V(Hf) in monoclinic HfO2 (net magnetization 1 μB (q = +1), 0 μB (q = 0)) was studied in DD-r2SCAN (remark: the same atoms are lower as another defect), where its mass-weighted lattice relaxation ΔQ between the +1 and 0 charge states equals 3.17 amu^½ Å and its largest atom displacement on changing charge state, +1/0 equals 0.20 angstrom.

Within HISS, Mg(Si) in Si (net magnetization 2 μB (q = 0), 1 μB (q = -1)) (remark: the spin is unsure) is found to have a mass-weighted lattice relaxation ΔQ between the 0 and -1 charge states of 2.15 amu^½ Å and a largest atom displacement on changing charge state, 0/-1 of 0.15 angstrom.

Within HISS, H(i) in β-Si3N4 (net magnetization 0 μB (q = +1), 1 μB (q = 0), metastable geometry for q = +1) (remark: one charge is never the lowest (negative U)) is found to have a mass-weighted lattice relaxation ΔQ between the +1 and 0 charge states of 1.91 amu^½ Å and a largest atom displacement on changing charge state, +1/0 of 1.18 angstrom.

Mo(Si) in 4H-SiC (Si_k site, net magnetic moment 1 μB when the charge is +1 and 2 μB when it is 0) was studied in DFT-r2SCAN, where its mass-weighted lattice relaxation ΔQ between the +1 and 0 charge states equals 0.58 amu^½ Å and its largest atom displacement on changing charge state, +1/0 equals 0.05 angstrom.